{"formula": "gas-phase protolysis Ru(EtCp)(dmpd) + N2H4 → Ru(NH2NH)(EtCp) + Hdmpd", "case": "Hdmpd: 2,4-dimethyl-1,3-pentadiene, dmpd: 2,4-dimethylpentadienyl", "xc": "transition-state theory with Eckart tunneling on ωB97M-V//ωB97X-D3(BJ)", "remark": "this method missed its lab check on rates", "log10 of the reaction probability per collision (100 °C, high-pressure limit)": -18.8, "log10 of the reaction probability per collision (200 °C, high-pressure limit)": -16.0, "log10 of the reaction probability per collision (300 °C, high-pressure limit)": -14.2, "log10 of the reaction probability per collision (400 °C, high-pressure limit)": -12.9}
{"formula": "gaseous ZrCpF3", "case": "name: (cyclopentadienyl)trifluorozirconium", "xc": "binary-encounter-Bethe (BEB) theory on Hartree-Fock orbitals with an ωB97M-V threshold", "remark": "not checked against measurements; Hartree-Fock's electronic state may differ from DFT's", "total electron-impact ionization cross section at 70 eV [Å²]": 15.2, "total electron-impact ionization cross section at 100 eV [Å²]": 15.5, "total electron-impact ionization cross section at 200 eV [Å²]": 13.3, "total electron-impact ionization cross section at 500 eV [Å²]": 8.28, "total electron-impact ionization cross section at 1000 eV [Å²]": 5.16}